DFT results

At the r²SCAN+SOC level, the (11-20) face of rhombohedral Mo2V3 [No. 166] (4.2 Å thick) shows a surface energy γ of 2.89 J/m2. At the HSE06 hybrid DFT level, trigonal CrNbTaBa3O9 [No. 156] (remark: doubtful: it includes the strain energy of another functional's geometry) shows a formation energy from the elements of -2.91 eV atom⁻¹. At the HISS level, rhombohedral ZnRu4V3 [No. 166] shows a near-Fermi-level density of states (DOS, window half-width ≈ 0.2 eV) of 0.403 states/eV per atom. At the optB86b-vdW level, a (010)-oriented film of Ni5Ti (approximately 10 Å thick) shows a near-Fermi-level density of states (DOS, window half-width ≈ 0.2 eV) of 1.136 states/eV per atom. At the mBEEF level, substitutional S on the Se site (SSe) in rhombohedral In2TeSe [No. 166] (1 in every 7 substituted) shows a near-Fermi-level density of states (DOS, window half-width ≈ 0.4 eV) of 0.467 states/eV per atom. At the HSE06 hybrid DFT level, the neutral Pd self-interstitial (Pd_i) in monoclinic AgPdF4 [No. 14] (24-atom host supercell, chemical potentials taken from the elemental phases) (remark: doubtful: it includes the strain energy of another functional's geometry) shows a ΔE_f of -0.02 eV. At the DFT (PBEsol) level, the (001) face of tetragonal Rh2Cr [No. 141] (5.6 Å thick) shows a near-Fermi-level density of states (DOS, window half-width ≈ 0.2 eV) of 1.567 states/eV per atom, a spin polarisation near the Fermi level of 17.13 % and a max. atomic spin moment m_s of 2.621 μB. At the r2SCAN meta-GGA level, the neutral Xe interstitial (Xe_i) in tetragonal Sr4SbP2 [No. 122] (supercell of 28 atoms) shows a maximum host-atom displacement of 3.437 Å. At the HSE12 level, the (110) surface of Mn2FeGa [Fm-3m] (6.1 Å film) (remark: doubtful) shows a work function Φ of 4.39 eV. At the DFT (PBEsol) level, orthorhombic Pd2W [No. 71] shows a lowest zone-center optical phonon frequency (negative if imaginary) of 121.9 cm-1. At the DFT (PBEsol) level, orthorhombic Au7AgHf [No. 42] (remark: doubtful: the cell and its end members may not have kept one structure) shows a mixing enthalpy with respect to I4/mmm HfAu8 and I4/mmm HfAg8 of -14.68 meV per atom. At the MACE-MPA-0 (machine-learned potential) level, a neutral Mg vacancy (VMg) in tetragonal HgMgSe2 [No. 122] (32-atom host supercell, chemical potentials taken from the elemental phases) shows a ΔE_f of 3.38 eV. According to HSE06 hybrid DFT, the neutral H interstitial (H_i) in orthorhombic CoCaOS [No. 36] (supercell of 32 atoms) has a calculated largest eigenvalue gap in the neighborhood of the Fermi level of 1.883 eV, a calculated gap between the highest occupied and lowest unoccupied levels of 1.883 eV, a net spin magnetic moment per cell of 1 μB and a max. atomic spin moment m_s of 2.457 μB. At the r2SCAN meta-GGA level, the (11-20) face of hexagonal Sc3O [No. 182] (13.9 Å thick) shows an average nearest-neighbor distance ⟨d_NN⟩ of 2.190 Å, a slab thickness d between the centres of the outermost atoms of 12.87 Å and a shortest interatomic contact of 2.045 Å. At the r2SCAN meta-GGA level, Y3Ni2Si2 [Immm] shows a near-Fermi-level density of states (DOS, window half-width ≈ 0.2 eV) of 0.677 states/eV per atom. According to DFT (PBEsol), the (110) surface of Ru3GeSi2 [P4/mmm] (8.3 Å film) has a near-Fermi-level density of states (DOS, window half-width ≈ 0.2 eV) of 0.537 states/eV per atom. At the HSE06 hybrid DFT level, the (10-10) face of trigonal PdRhIr [No. 164] (7.0 Å thick) (remark: doubtful: it includes the strain energy of another functional's geometry) shows a surface energy γ of 2.31 J/m2. According to DFT (PBEsol), a neutral Rb vacancy (VRb) in hexagonal RbBrCl2 [No. 194] (supercell of 32 atoms) has a net spin magnetic moment per cell of 0.945 μB and a max. atomic spin moment m_s of 0.050 μB. According to r²SCAN+rVV10, a neutral Pd-on-Fe antisite (PdFe) in tetragonal PdRhFe2 [No. 123] (32-atom host supercell, chemical potentials taken from the elemental phases) (remark: doubtful: it includes the strain energy of another functional's geometry) has a ΔE_f of 0.10 eV. According to DFT-LDA, the (100) face of orthorhombic CrB (8.7 Å thick) (remark: doubtful: it includes the strain energy of another functional's geometry) has a surface energy γ of 4.93 J/m2. At the PET-OMAD-S (machine-learned potential) level, the (100) face of tetragonal Rh2YB2C [No. 139] (5.6 Å thick) shows a surface energy γ of 2.06 J/m2. At the HSE06 hybrid DFT level, Cu2AsSe2S [Cmc21] shows a calculated bandgap of 0.00 eV. According to HSE06 hybrid DFT, monoclinic CdI3 [No. 5] has a calculated largest eigenvalue gap in the neighborhood of the Fermi level of 2.782 eV and a calculated gap between the highest occupied and lowest unoccupied levels of 2.782 eV. At the HSE06 hybrid DFT level, a (001)-oriented film of CeTeCl (approximately 8 Å thick) (remark: doubtful) shows a conduction band minimum below the vacuum level of 4.59 eV. According to PBEsol+DMFT, monoclinic NiCo4V [No. 12] has a maximum long-time d-shell magnetic moment in the paramagnetic phase of 0.676 μB, a max. d-shell μ_inst of 1.895 μB and a quasiparticle mass enhancement factor m*/m_b of 1.954. According to r2SCAN meta-GGA, cubic PbRhZrLi [No. 216] has a lattice constant a of 6.524 Å, a density of 9.765 g cm⁻³, an average nearest-neighbor distance ⟨d_NN⟩ of 2.825 Å and a shortest interatomic contact of 2.825 Å. At the HSEsol level, the (111) face of cubic In2Mg6N [No. 225] (15.3 Å thick) shows a work function Φ of 3.96 eV. According to HSE06 hybrid DFT, the (11-20) face of hexagonal Pd2AsTe [No. 187] (6.0 Å thick) has a calculated bandgap of 0.00 eV. According to HSE06 hybrid DFT, the (100) face of orthorhombic SnPd2Ca [No. 33] (3.7 Å thick) has a work function Φ of 3.30 eV. According to SG4, W4IrRh3Ni16 [P-43m] has a near-Fermi-level density of states (DOS, window half-width ≈ 0.4 eV) of 1.060 states/eV per atom. According to DFT (PBEsol), substitutional Sn on the P site (SnP) in orthorhombic MnZn2PN4 [No. 42] (1 in every 4 substituted) (remark: doubtful) has a net spin magnetic moment per cell of 0.074 μB and a max. atomic spin moment m_s of 3.424 μB. According to rev-vdW-DF2, a (11-20) film of Sr2AsI (about 9 Å thick (on the ordered crystal's own axes), with P for the outermost As) has an E_vac − E_VBM of 3.58 eV.